Crystal & Symmetry & Case & experimental value & Functional & Remark & Result \\
\hline
monoclinic cadmium gallium selenide & Pc, No. 7 & - & CdGa2Se4 (defect chalcopyrite, I-4): density 5.32 g/cm³ & r²SCAN+rVV10 & - & D$_{calc}$ 5.29 g/cm3; ΔE vs. competing phases -14 meV/atom; cohesive energy of the solid 3.33 eV/atom \\
tetragonal TiCu$_2$Si$_2$ & I4/mmm, No. 139 & - & - & DFT-r2SCAN & - & bulk modulus B 151 GPa \\
tetragonal CoPd$_4$B & I4/m, No. 87 & - & - & DFT-r2SCAN & - & bulk modulus B 163 GPa \\
Ta2OsAu & P4/nmm & (001) surface & - & DFT-r2SCAN & on (001), next to Au & ΔE‡_diss from H$_2$O(g) (r²SCAN) 1.28 eV; DFT-r2SCAN reaction barrier for H$_2$O dissociation from the adsorbed molecular precursor 1.51 eV; r2SCAN transition-state energy for H$_2$O dissociation 1.28 eV; final-state energy for H$_2$O dissociation onto adjacent sites (r2SCAN) 0.81 eV \\
tetragonal Cs$_2$K$_5$SbTe$_2$ & I4/mmm, No. 139 & - & - & G0W0 from r²SCAN & - & calculated direct–fundamental quasiparticle gap difference (G₀W₀, electron–hole interaction neglected) 0.00 eV \\
rhombohedral HgNiPt$_3$O$_8$ & R$\bar{3}$m, No. 166 & - & - & r²SCAN+U & - & cell volume per atom 13 Å³/atom \\
triclinic ReSb$_5$O$_{12}$(SO$_4$)$_4$ & P1, No. 1 & (001) face & - & r²SCAN+rVV10 & from the mean of two unlike faces & electron affinity (semilocal DFT) 7.75 eV; semilocal ionisation potential IP = E$_{vac}$ − E$_V$ 9.64 eV \\
orthorhombic potassium metagallate & Pbca, No. 61 & - & - & DFT-r2SCAN & - & modulus of rigidity 32 GPa; Young's modulus E 83 GPa \\
rhombohedral NiAl$_2$Se & R$\bar{3}$m, No. 166 & - & - & a learned potential, harmonic, on a structure that the potential relaxed and DFT didn't & - & lowest zone-center optical phonon frequency (MLIP, imaginary shown as negative) 21 cm^-1; highest zone-centre mode wavenumber from an ML force field neglecting LO/TO splitting 415 cm^-1; lowest vibrational wavenumber among modes that double the unit cell (machine-learned force field, negative when imaginary) 9 cm^-1; largest imaginary phonon frequency from a machine-learning potential (given as negative, 0 if none) 0 cm^-1; highest phonon frequency from a machine-learned interatomic potential 429 cm^-1; mean phonon frequency ⟨ω⟩ (MLIP) 213 cm^-1 \\
monoclinic Ta$_2$PtSe$_7$ & C2/m, No. 12 & (401) face & - & r²SCAN+rVV10 & - & WF 5.3 eV \\
Mg6ZnAlSbTe7 & Pm & - & - & r²SCAN+rVV10 & - & enthalpy of formation -0.8 eV/atom \\
monoclinic B$_5$C$_6$N$_5$ & Cm, No. 8 & hydrogen in an interstitial position (H$_{i}$) & - & the study of a defect (r²SCAN+rVV10, against HSE06's band edges) & - & defect formation enthalpy at mid-gap E$_F$ under the growth conditions most favourable to the defect 1.94 eV \\
SeO2 & P42/mbc & - & density 4.15 g/cm³ (downeyite) & r²SCAN+rVV10 & - & D$_{calc}$ 4.24 g/cm3; ΔE vs. competing phases -198 meV/atom; cohesive energy of the solid 3.55 eV/atom \\
Mg4NiO5 & C2/c & - & - & DFT-r2SCAN & - & site magnetic moment (max.) 1.61 Bohr magnetons; μ$_{0M}$ 0.00 T; energy change from FM to the most stable non-FM ordering -44 meV per magnetic atom \\
fluorite-type purple gold & - & - & formation enthalpy -30.2 kcal/mol, or -0.437 eV/atom (298 K) & DFT-PBEsol & - & enthalpy of formation -0.5 eV/atom \\
Lu8Zr7N6 & R-3m & neutral N vacancy & - & DFT-r2SCAN & - & total magnetic moment difference (cell with one vacancy minus perfect cell) 0.00 Bohr magnetons \\
tetragonal Lu$_2$Sc$_4$WN$_8$ & P$\bar{4}$m2, No. 115 & - & - & DFT-r2SCAN & - & magnetic moment 0.0 μ_B/atom \\
Hf4Pt4InSn3 & P-43m & - & - & DFT-r2SCAN & - & modulus of rigidity 56 GPa; Young's modulus E 150 GPa \\
SrZrTiTaN4 & R3m & - & - & DFT-r2SCAN & - & modulus of rigidity 145 GPa; Young's modulus E 358 GPa \\
α-PbBiVO$_5$ & - & elements: metals & - & DFT-r2SCAN & - & formation energy E$_f$ of the most favorable swap defect between two different elements 0.19 eV \\
Cu3AsTe4 & I-42m & - & - & DFT-r2SCAN & - & modulus of rigidity 22 GPa; Young's modulus E 58 GPa \\
cubic sodium bismuthate(V) & Pn$\bar{3}$, No. 201 & - & - & DFT-r2SCAN & - & enthalpy of formation -1.2 eV/atom \\
orthorhombic Na$_6$SbAsO$_6$ & Fmm2, No. 42 & calcium at the sodium position (Ca$_{Na}$) & - & the study of a defect in HSE06 (with r²SCAN's lattice and size correction) & - & donor level below the CBM (HSE06) 1.00 eV; HSE06 acceptor ionisation energy of the defect, measured from the top of the valence band 3.75 eV; depth of the deepest CTL from the closest band edge (HSE06 hybrid functional) 1.00 eV \\
cubic Ti$_4$Zn$_2$O & Fd$\bar{3}$m, No. 227 & - & - & DFT-r2SCAN & - & magnetic moment 0.0 μ_B/atom \\
orthorhombic MgZnBe$_3$Se$_3$S$_2$ & Cmc2$_1$, No. 36 & - & - & r²SCAN+rVV10 & - & enthalpy of formation -1.1 eV/atom \\
cubic copper tantalum telluride & P$\bar{4}$3m, No. 215 & - & - & DFT-HSE06 & - & calculated direct gap E$_g$^dir 2.25 eV \\
Li4HfZrO6 & C2 & - & - & DFT-HSE06 & - & calculated band gap 5.8 eV \\
Nd7B8C8TeSeS3 & Aea2 & - & - & r²SCAN+rVV10 & - & cell volume per atom 15 Å³/atom \\
RbIn(CO3)(OH)2 & Cmcm & - & - & r²SCAN+rVV10 & - & enthalpy of formation -1.6 eV/atom \\
rhombohedral Ni$_6$V$_2$Mo$_2$O$_{17}$ & R32, No. 155 & - & - & r²SCAN+U+rVV10 & - & site magnetic moment (max.) 1.68 Bohr magnetons; μ$_{0M}$ 0.00 T; energy change from FM to the most stable non-FM ordering -16.4 meV per magnetic atom \\
Gd2Cr3O12 & Fddd & - & - & DFT-r2SCAN & - & modulus of rigidity 29 GPa; Young's modulus E 76 GPa \\
hexagonal WTc$_3$ & P6$_3$/mmc, No. 194 & - & - & DFT-r2SCAN & - & D$_{calc}$ 13.51 g/cm3; ΔE vs. competing phases 141 meV/atom; cohesive energy of the solid 6.55 eV/atom; DOS at E$_F$ 1.16 per eV per atom \\